Simulation summary

PBEsol predicts that monoclinic Al₅InP₃As₃ (space group Cm) (remark: doubtful: it includes the strain energy of another functional's geometry) has a mixing enthalpy with respect to Cm In₂PAs and Cm Al₂PAs of 7.017 meV atom⁻¹.